We ran r2SCAN+rVV10 on hydroxyl-terminated monoclinic HfO2(001) with 7.6 bridging OH/nm², loaded with 3.8 HF/nm² (surface unit cell of 1.05 nm²) and found that its mean net atomic charge (Bader) of added F with 1 Hf neighbours is -0.77 e and its average F–Hf distance for added F with 1 bonded Hf neighbours is 1.991 Å.